Computed values

## Ag5Al3 in C2/m, monoclinic
EAM (force field) results
remark: doubtful: it relaxed to a cell whose proportions differ from the given one's by over 8%
volume: 16.7 Å³/atom

## (110)-oriented Ti5Mn4Cu surface in P4/mmm, tetragonal, 4.2 Å thin film
r2SCAN results
remark: doubtful
average DOS within approximately ±0.2 eV of the Fermi level: 0.790 states/eV per atom
spin polarisation near the Fermi level: -23.77 %
maximum site-projected spin moment: 3.347 μ_B

## CaMnP2O7 in P-1, triclinic, Cl substitutional on O (ClO) (site 7 of 7), 1 of 28 replaced
HLE17 results
net magnetic moment of the simulation cell (spin only): 19 μ_B
maximum site-projected spin moment: 4.683 μ_B

## (101)-oriented BaRh2Ge2 surface in I4/mmm, tetragonal, 11.8 Å thin film
BEEF-vdW results
WF: 4.25 eV

## Sn6As2PSe6 in C2/m, monoclinic
rev-vdW-DF2 results
average DOS within approximately ±0.4 eV of the Fermi level: 0.293 states/eV per atom
enthalpy of mixing ΔH_mix from the R-3m end members Sn2PSe2 and Sn2AsSe2: 1.224 meV per atom

## AlSCl in P2_1/m, monoclinic, Si substitutional on Al (SiAl), 1 of 8 replaced
HSE06+D3(BJ) results
calculated largest gap near EF: 2.514 eV
calculated electronic gap between occupied and empty levels: 1.189 eV
net magnetic moment of the simulation cell (spin only): 1 μ_B
maximum site-projected spin moment: 0.220 μ_B

## Zr2Ir6B in Fm-3m, cubic
WC results
average DOS within approximately ±0.4 eV of the Fermi level: 0.388 states/eV per atom

## AlB2-type MgB2 in P6/mmm, P substituting for B, 1 in 48
PBEsol results
energy of substitution: -0.44 eV

## Ag4CuZn5 in P4/mmm, tetragonal
PBEsol results
lowest zone-center optical phonon frequency (negative if imaginary): 51.86 cm⁻¹

## (010)-oriented NbVC surface in C2/m, monoclinic, 9.0 Å thin film
HISS results
WF: 3.15 eV

## delafossite CuAlO2 in R-3m, rhombohedral, W substitutional on Al (WAl), 1 of 13 replaced
r2SCAN+D3(BJ)-ATM results
net magnetic moment of the simulation cell (spin only): 3 μ_B
maximum site-projected spin moment: 1.604 μ_B

## ordered In0.2Ga0.2Al0.6P in Cm, monoclinic, neutral Ga self-interstitial (Ga_i), 30-site supercell
r2SCAN results
maximum change in position of a host atom: 0.370 Å

## La8Ge3Se5 in R-3m, rhombohedral, neutral Se vacancy (VSe) (site 2 of 3), 32-site supercell
PBEsol results
average DOS within approximately ±0.4 eV of the Fermi level: 0.458 states/eV per atom

## Ta5Cu in C2/m, (110) surface, 12.8 Å film
HSE12s results
remark: doubtful: it includes the strain energy of another functional's geometry
surface energy: 2.86 J/m²

## RbPbSbCl6 in P312, trigonal, neutral O in an interstitial position (O_i), 27-atom host supercell, chemical potentials taken from the elemental phases
SevenNet-l3i5 (machine-learned potential) results
ΔEf: 0.65 eV

## MgGe2I6 in C2/m, monoclinic
vdW-DF2 results
remark: doubtful: it includes the strain energy of another functional's geometry
formation energy per atom: -0.98 eV atom⁻¹